Simulation summary

## TaSi2 (P6222), Y migration by the vacancy mechanism, on Ta's site, paired with a vacancy of Ta, rich limits set by the pure elements or spontaneous vacancies, ignoring other compounds
r2SCAN results
remark: this method missed its lab check; an upper bound; diffusion in real samples may be far faster
Ta-rich activation energy for diffusion via equilibrium vacancies: 9.04 eV
Si-rich activation energy for diffusion via equilibrium vacancies: 7.66 eV